Calculated properties

* BaCuO2 (barium cuprate) in Cmcm, #63: r2SCAN+U maximum local moment m_max 0.55 μ_B, volume magnetization μ0M 0.00 T, ferromagnetic stabilization energy relative to the lowest competing magnetic order -164 meV per magnetic atom
* Cu5P2 in Ibam, #72, spin-paired calculation: r2SCAN+rVV10 volume 12.2 A^3/atom
* CaMnAl2O6 in P21/c, #14: r2SCAN+U E_compound − E_competing phases 10 meV per atom
* Sn2NbSiS6 in P1, #1: r2SCAN+rVV10 density 3.87 g cm⁻³, E_compound − E_competing phases 49 meV per atom, energy of cohesion 4.47 eV/atom, DOS at EF 0.19 per eV per atom
* Mg5CrAs4 in R3m, #160: r2SCAN+rVV10 net magnetic moment μ 0.14 μ_B/atom
* Cd4P2IBr in I-42m, #121: HSE06 hybrid DFT calculated minimum direct band gap 1.86 eV, calculated electronic band gap Eg with SOC included 1.79 eV
* Cs2TlMnCl6 in Fm-3m, #225: r2SCAN+rVV10 density 4.14 g cm⁻³, E_compound − E_competing phases 11 meV per atom, energy of cohesion 3.34 eV/atom, DOS at EF 0.13 per eV per atom
* Na5RuO4 in C2/m, #12, double counting: following, bands: pbesol, kelvin: 1200: PBEsol+DMFT at 1200 K, paramagnetic calculated paramagnetic-phase band gap from dynamical mean-field theory 1.2 eV, largest dynamically screened local magnetic moment along a single axis in the paramagnetic phase (DMFT) 2.63 μ_B, highest DMFT-calculated instantaneous local moment along the quantization axis 2.83 μ_B